{"formula": "Re4PrB4(1 0 0)", "sg": "#86", "xc": "r²SCAN", "surface formation energy [J m-2]": 2.27}
{"formula": "CuAsTeSe", "sg": "#62", "case": "temperature: 300", "xc": "r2SCAN+rVV10", "κ_L,c(300 K) from DFT (r2SCAN) + phonon BTE [W/m·K]": 0.84}
{"formula": "FeCrV2", "sg": "#225", "xc": "PBEsol", "ρ(300 K) for 8 nm × 8 nm wire [uOhm cm]": 33.2}
{"formula": "zinc blende BeSe", "measured": "smallest direct gap 5.5 eV (zincblende, direct gap at zone centre), band gap 4.2 eV", "xc": "HSE06", "calculated direct band gap [eV]": 5.37, "calculated band gap including spin-orbit coupling [eV]": 3.34}
{"formula": "ZnTcO3", "sg": "Pca21", "case": "temperature: 300", "xc": "Boltzmann equation in r2SCAN", "average frequency-normalised phonon broadening at 300 K at the r2SCAN level [%]": 3.2, "proportion of κ_L due to wave-like phonon tunnelling at 300 K (Boltzmann equation, r2SCAN) [%]": 21.70}
{"formula": "IrAsS", "sg": "Pca21", "xc": "r2SCAN+rVV10", "net magnetic moment μ [μB per atom]": 0.00}
{"formula": "Mo3AlO8", "sg": "#2", "xc": "r²SCAN", "cell volume per atom [A^3/atom]": 10.5}
{"formula": "Li2PtH4", "sg": "I4/mmm", "xc": "r²SCAN", "D_calc [g/cm3]": 5.33, "cohesive energy (E_coh) [eV/atom]": 3.07}